Computed values

An O atom (bonded to 4 In; 3.05 Å from the defect) at an O vacancy (charge 0; the missing O was bonded to 3 In; nearest metals In at 1.6 Å, In at 1.7 Å, In at 2.0 Å and In at 3.8 Å) in amorphous InZnO_x (In/Zn = 5/1) was studied in HSE06 on r²SCAN geometries (remark: such values missed their lab check; a learned potential made the glass), where its ¹⁷O NMR quadrupolar coupling parameter C_Q equals -1.79 MHz.
A neutral N atom on Si's site in H-covered (11-20) face of 4H-SiC (slab model with a 1.07 nm² lateral cell) was studied in RPBE//r²SCAN+rVV10 (remark: r2SCAN+rVV10 missed its lab check; includes a rearrangement of the surface; the dopant has lost some of that site's bonds), where its segregation energy to the first atomic layer from the fifth (negative values favor segregation) equals -2.41 eV, its subsurface segregation energy from the fifth to the second atomic plane (negative if favourable) equals -0.70 eV, its relative energy of the impurity in the third vs. the fifth atomic layer (negative if the third is more stable) equals -0.10 eV and its layer-5-to-layer-4 segregation energy, negative if favored equals -0.06 eV.
Within transition-state theory on RPBE//r²SCAN+rVV10, the reaction B-N-H* + SiH2Cl2 → B-N-SiH2Cl* + HCl (next cycle's ligand exchange; following N-H* + BCl3 → N-BCl2* + HCl and then N-BCl2* + NH3 → N-BCl(NH2)* + HCl and then N-BCl(NH2)* + NH3 → N-B(NH2)2* + HCl; the grafted B is bonded to one NH of the surface) on (0001) face of β-Si3N4 bearing 6.0 NH2 and 6.0 NH per 100 Å² (simulation box cross-sectional area: 1.50 nm2) (remark: r2SCAN+rVV10 missed its lab check on barriers; the products lie above the transition state; this method's largest rise lies between other states) is found to have a base-10 logarithm of the forward reaction rate (s⁻¹ per vacant site) for the gaseous reactant at 1 Torr and 100 °C of -7.0, a base-10 logarithm of the forward reaction rate (s⁻¹ per vacant site) for the gaseous reactant at 1 Torr and 200 °C of -5.3, a base-10 logarithm of the forward reaction rate (s⁻¹ per vacant site) for the gaseous reactant at 1 Torr and 300 °C of -4.2 and a base-10 logarithm of the forward reaction rate (s⁻¹ per vacant site) for the gaseous reactant at 1 Torr and 400 °C of -3.5.
the GaN(0001) surface precovered with 3/4 ML NH2 and 1/4 ML NH3 atop Ga, with 3.8 HCl per nm² then adsorbed (periodic surface cell, 1.05 nm² in area) was studied in r²SCAN+rVV10 (remark: a rebuilt layer, which a real surface needn't reach; the polar slab has an unscreened field), where its E_vac(modified) − E_vac(unmodified), each relative to the potential deep in the slab equals 1.35 eV.
Within HSE, the S_O-Si_Hf complex in monoclinic HfO2 [P2_1/c, No. 14] (minimum-energy configuration at every charge state) (remark: not checked against measurements) is found to have an algebraically smallest eigenvalue of Pij, the elastic dipole tensor, in the 0 charge state (positive if the crystal expands) of 4.3 eV, an intermediate eigenvalue of the elastic dipole tensor in charge state 0 (positive for lattice expansion) of 7.2 eV and an elastic dipole tensor, max. principal value (q = 0, > 0 for expansion) of 18.4 eV.
gaseous AlBr3(SMe2) (name: tribromo(dimethyl sulfide)aluminium) was studied in G0W0@ωB97X-D3(BJ)//ωB97X-D3(BJ), where its ionisation energy of occupied level 1, counted from the highest, degenerate levels grouped equals 10.1 eV.
Within r²SCAN + defect scattering theory, the N_i-V_Sc complex in ScAl2 [Fd-3m, No. 227] (remark: not checked against measurements; only metastable, as the same atoms are lower as a pair) is found to have a Δρ0/c in the dilute limit of 44.8 μΩ cm per at.%.
Within optB88-vdW//rev-vdW-DF2, the reaction Ir(C2H4)2(Cp)* → Ir(C2H4)2* + (Cp)* on Ir(211) precovered with 7.7 NH per nm² (slab area 1.82 × 10⁻¹⁴ cm² per cell) (remark: the same calculation in rev-vdW-DF2 missed its lab check on clean surfaces' barriers) is found to have a saddle-point energy with respect to the gaseous reactant of -0.64 eV and a ΔETS relative to the clean surface (gas-phase reference for both) of 4.06 eV.
gaseous ZrCpBr (name: bromo(cyclopentadienyl)zirconium) was studied in binary-encounter-Bethe (BEB) theory on G0W0 levels//ωB97X-D3(BJ) (remark: not checked against measurements), where its total electron-impact ionization cross section at 50 eV equals 21.8 Å², its total electron-impact ionization cross section at 70 eV equals 22.2 Å², its total electron-impact ionization cross section at 100 eV equals 21.0 Å², its total electron-impact ionization cross section at 200 eV equals 16.1 Å², its total electron-impact ionization cross section at 500 eV equals 9.22 Å² and its total electron-impact ionization cross section at 1000 eV equals 5.53 Å².
Cr on Mg's site in Mg3CdTe4 [P-43m] (an ordered alloy) was studied in r²SCAN+rVV10, where its net atomic charge of Cr from Bader analysis, defect charge state +2 equals 1.04 e, its net atomic charge of Cr from Bader analysis, defect charge state +1 equals 1.05 e, its net atomic charge of Cr from Bader analysis, defect charge state 0 equals 0.97 e and its net atomic charge of Cr from Bader analysis, defect charge state -1 equals 0.70 e.
Within RPBE//r²SCAN+rVV10, the reaction Zn (adatom) + In (top layer) → Zn (top layer) + In (adatom) (incorporation of an adatom) on bare InAs(110) (slab model with a 1.57 nm² lateral cell) (remark: not checked against measurements) is found to have an incorporation energy ΔE (exothermic negative) of -0.48 eV.
Within ωB97X-D3(BJ), the transition state for the gas-phase ligand-exchange reaction Pt(CH2CHCH2)2 + GeH4 → PtH(CH2CHCH2) + GeH3CH2CHCH2 (singlet PES, step 1/2) is found to have a Pt-C bond length (bond that breaks during the reaction) of 2.13 Å, a Mayer bond order (MBO) of the Pt–C bond cleaved during the reaction of 1.77, a Ge-H bond length (bond that breaks during the reaction) of 1.60 Å, a Mayer bond order (MBO) of the Ge–H bond cleaved during the reaction of 0.76, a d(Pt–H) for the bond formed by the reaction of 1.85 Å and a Mayer bond index of the Pt-H bond that the reaction creates of 0.21.
A Sr_Al center in ordered AlSb0.125As0.875 [F-43m, No. 216] (site 16e of an ordered alloy, 4 As neighbours, ⟨d⟩ = 2.48 Å) was studied in DD-RSH-CAM (remark: may be too deep; a less sure level; this method missed its lab check), where its charge-state transition level (0/1-) referenced to the VBM equals 0.47 eV and its charge-state transition level (0/1-) under the CBM equals 1.32 eV.
Within r²SCAN, an O atom (bonded to 4 In; 3.24 Å from the defect) at an O vacancy holding one H (charge -1; as H on metal; the missing O was bonded to 3 In and 1 Ga; nearest metals Ga at 1.7 Å, In at 1.9 Å, In at 2.4 Å, In at 2.5 Å and In at 3.6 Å) in amorphous In-Ga oxide (In:Ga = 3:1) (remark: such values missed their lab check; a learned potential made the glass; it may ionize in a larger cell; metals trap two of the electrons, and in HSE06 such forms are almost never as stable as charge +1) is found to have a ¹⁷O NMR quadrupolar coupling parameter C_Q of -2.16 MHz and an EFG tensor asymmetry of 0.80.
Within r²SCAN+rVV10, BP on MoSSe (Se-Mo-S from the bottom) in AbA Ba stacking (anion positions in capital letters, lowest plane first, strained to remove the lattice mismatch) (remark: not checked against measurements) is found to have a vertical distance between the nearest atomic planes of adjacent layers of 3.515 Å, an electrostatic potential of the top vacuum region relative to the bottom one of -633.7 mV, a wavenumber of the rigid-layer shear mode of 11.7 cm-1, an interlayer breathing mode frequency in the rigid-layer approximation of 52.2 cm-1 and an electron transfer between the layers (positive when the upper layer gains electrons) of -5.14 ×10¹² cm⁻².
A Fe_Hf center in hafnon (HfSiO4) (minimum-energy configuration at every charge state) was studied in DD-r²SCAN (remark: the supercell may bias an open shell's anisotropy; not checked against measurements), where its lowest principal value of the elastic dipole tensor for q = -1, EF = E_VBM (positive = expansive) equals -5.6 eV, its middle of the three eigenvalues of the elastic dipole P, charge state q = -1, Fermi level pinned at the VBM, P > 0 for expansion equals -5.6 eV and its largest principal elastic dipole component, q = -1, Fermi level referenced to and set at the VBM (positive sign for lattice dilation) equals -0.6 eV.
a (0001)-cut slab of B4 (wurtzite, P63mc) ZnO with 7 cationic layers and vacuum on both sides (2×2 cell (36 Å²), OH⁻ on the +P face and H⁺ on the −P face, 2 each, 1 Mg-for-Zn substitution(s) in the outermost cation layer at the +P surface) was studied in PBEsol on r²SCAN+rVV10 geometries (remark: not checked against measurements; sensitive to the arrangement of H), where its change in the vacuum level difference across the slab relative to the undoped slab (positively polarised face minus negatively polarised face) equals -0.13 eV.
TiCl4/SiH3Cl thermal ALD of TiSi2 on Si/Ti-terminated C54-TiSi2(131) (a < b < c axes) (doses: 10 Pa for 2 s then 100 Pa for 10 s, with 5 s purges) was studied in a mean-field microkinetic model on RPBE//rev-vdW-DF2 (worse than guessing on published processes) (remark: this model missed its lab check; some by-products' volatility is assumed; saturation is unsure, as dense layers rebuild the surface; no growth of TiSi2; that may be false, as this functional puts deposition too far uphill), where its net Si loading per cycle at T = 100 °C equals 0.00 atoms/nm², its net Ti loading per cycle at T = 100 °C equals 0.00 atoms/nm², its net Si loading per cycle at T = 200 °C equals 0.00 atoms/nm², its net Ti loading per cycle at T = 200 °C equals 0.00 atoms/nm², its net Si loading per cycle at T = 300 °C equals 0.00 atoms/nm² and its net Ti loading per cycle at T = 300 °C equals 0.00 atoms/nm².
The reaction O-H* + O-Al(acac)2* → (O)2Al(acac)* + Hacac (later ligand exchange; following O-H* + Al(acac)3 → O-Al(acac)2* + Hacac; the grafted Al is bonded to one O and two OH of the surface) on hydroxylated Al2O3(0001) of the α phase, with 15.3 bridging OH groups per nm² (simulation box cross-sectional area: 1.37 nm2) was studied in r²SCAN+rVV10 (remark: charges from the smooth valence density), where its Bader partial charge q of the H reaction center in the transition state equals 0.69 e and its Bader partial charge q of the Al reaction center in the transition state equals 2.53 e.
the reaction Ru(CH2CHCH2)2(cod)* → Ru(CH2CHCH2)(CH2CCH2)(cod)* + H* on Ru(0001) precovered with 10.1 H per nm² (1.59 nm² cell, cod: 1,5-cyclooctadiene) was studied in RPBE//rev-vdW-DF2 (remark: the search may have missed a lower arrangement of the layer; any barrier to entering the layer is left out), where its saddle-point energy with respect to the gaseous reactant equals 1.47 eV.
an O vacancy near the interface of SiO2 on the polar faces of Al0.25Ga0.75N (2.7 Å into the amorphous SiO2 from interface 2, the N face, (000-1), of Al0.25Ga0.75N against SiO2, at a site bonded to 2 Si) was studied in HSE (remark: one site in one model; one charge is only metastable; includes a wider rearrangement of the stack; not converged with the cell's size; this method missed its lab check; includes rebonding), where its Franck–Condon (vertical) charge transition level, +1 → +2, above the Al0.25Ga0.75N valence band edge equals 0.55 eV, its reorganisation energy released in charge state +2 after vertical charge transition from +1 equals 3.80 eV and its ΔQ between the relaxed geometries of charge states +2 and +1 equals 13.3 amu^½ Å.
Within HSE06+D3(BJ), an S vacancy near the interface of amorphous HfO2 on single-layer MoS2 (interface 2, 1.5 Å into the single-layer MoS2, bonded to 3 Mo) (remark: one site in one model; a broken-symmetry spin state; this method missed its lab check) is found to have a ΔQ between the relaxed geometries of charge states -1 and -2 of 1.6 amu^½ Å.
A Zn atom (with a share of the trapped electrons; neighbours O at 2.05, 2.05 and 2.08 Å; nearest metal Ga at 2.59 Å; 1.52 Å from the defect) at an O vacancy with one H 2.4 Å away (charge -1; as H on metal; the missing O was bonded to 1 Ga and 2 Zn; the metals nearest to the vacant site are Zn at 1.5 Å, Ga at 1.6 Å, Zn at 1.6 Å, Zn at 3.5 Å and Ga at 3.6 Å) in reduced-density amorphous InGaZnO4 (ρ = 5.24 g cm⁻³) was studied in HSE06 on r²SCAN geometries (remark: such values missed their lab check; a learned potential made the glass; metals trap two of the electrons, and in HSE06 such forms are almost never as stable as charge +1), where its ⁶⁷Zn quadrupolar coupling constant C_Q equals -18.4 MHz and its EFG tensor asymmetry equals 0.19.
Within G0W0@ωB97X-D3(BJ)//ωB97X-D3(BJ), gaseous Ni(dmamp) (name: (1-dimethylamino-2-methyl-2-propoxo)nickel) (remark: not checked against measurements) is found to have an ionisation energy of occupied level 37, counted from the highest, degenerate levels grouped of 29.3 eV.
Within rev-vdW-DF2, Co(CO)2 adsorbed on Al/Co-terminated CoAl(110) precovered with 13.2 Al per nm² (0.91 nm² cell) (remark: this method missed its lab check on clean surfaces) is found to have an energy of formation from Co(s), CH4(g), H2O(g) and H2(g) of 1.52 eV.
The Mg_Al-V_N complex in wurtzite AlN [P6_3mc, No. 186] (charge +1, spin 1/2, about Cs symmetry, nucleus: Mg with 3 N at 1.99 to 2.01 Å, part of the defect, 3.33 Å from the atom with the most spin) was studied in DD-PBE0 on HSE06 geometries (remark: the isotropic part lacks core polarization), where its isotropic hyperfine constant a(²⁵Mg) equals -7.56 MHz and its axial component b of the ²⁵Mg hyperfine tensor (A∥ = A_iso + 2b) equals -1.87 MHz.
Within r²SCAN, an In atom (bonded to 5 O; 3.83 Å from the defect) at interstitial H (charge -1; as a hydroxyl; nearest metals Ga at 2.4 Å, Ga at 2.5 Å, In at 2.5 Å, Ga at 3.3 Å and Ga at 3.5 Å) in a-InGaZnO (In:Ga:Zn = 1:4:1) (remark: not checked against measurements; a learned potential made the glass; the structure isn't a minimum in HSE06; metals trap two of the electrons, and in HSE06 such forms are almost never as stable as charge +1; includes a lasting rearrangement of the glass; without the cell's charged background, about 0.2 eV higher per unit of positive charge; with the core hole its sign may differ) is found to have an initial-state In 1s core-level shift (CLS) from the mean In binding energy in the defect-free film of 0.19 eV and an initial-state indium 1s core-electron binding energy minus that of the same atom without the defect of 0.01 eV.
Within HSE, N on As's site with added H near the interface of Al2O3 on As-terminated In0.5Ga0.5As(001) (d = 3.8 Å into In0.5Ga0.5As, interface 1: upper As-term. In0.5Ga0.5As(001)/Al2O3) (remark: one site in one model) is found to have a net spin magnetic moment in charge state -1 of 0.00 μ_B.
Within r²SCAN, the C_Si-F_C complex in 4H-SiC (4H polytype, charge +2, Cs symmetry, local vibrational mode: the 3rd highest of 3, mostly of atoms other than the defect's C and F, in a phonon gap) is found to have a fraction of the mode's kinetic energy on a nearby C atom (larger contribution of 2 such atoms) of 0.20, a max. E_kin(atom)/E_kin(mode) among the 3 C atoms at 1.57 Å from the defect C of 0.19, a mode kinetic energy fraction on the 2nd largest contributor of the 3 C neighbors 1.57 Å from the defect's C of 0.19, a weight in the mode's kinetic energy distribution (KED) of a single C at 1.57 Å from the defect C, 3rd highest of 3 such atoms of 0.08 and a mode kinetic energy fraction on the smaller contributor of 2 nearby C atoms of 0.07.
the gas-phase protolysis SiH(N(CH3)2)3 + CH3SH → Si(N(CH3)2)3(SCH3) + H2 was studied in ωB97M-V//ωB97X-D3(BJ) (remark: this method missed its lab check on activation energies), where its enthalpy of activation at 298 K (singlet pathway, from separated reactants) equals 173.0 kJ/mol.
a single Ni atom adsorbed on the Ti(0001) surface at a biaxial tensile strain of 3% was studied in RPBE (remark: the same calculation in r2SCAN+rVV10 missed its lab check on metal adatoms; the adatom is metastable, as it's lower once it enters or rearranges the surface), where its Eb of the adatom relative to the free atom (negative = bound) equals -4.337 eV.
The band of the C-C stretch of CH bonded to two C and Rh (mixed with the bend of CH bonded to two C and Rh; the higher in wavenumber of 2 such; 2 modes per cell) at the reacting site before the step C5H5* + H* → CpH (earlier: CpH dissociates at a bond to H) on uncovered (111) face of rhodium (computational cell 1.0 nm² in area) was studied in r²SCAN+rVV10 (remark: such values missed their lab check in r2SCAN+rVV10), where its intensity-weighted centroid of the harmonic frequencies equals 1302 cm-1 and its vibrational wavenumber in the harmonic approximation with hydrogen exchanged for deuterium equals 1248 cm-1.